crystal, space group, system, theory, remark, result
P, -, freestanding sheet, HSEsol, -, ionization potential 5.35 eV
CaZn2P2, P-3m1, -0.75% biaxial strain in the (11-20) plane, PBEsol, doubtful, static dielectric constant 18.8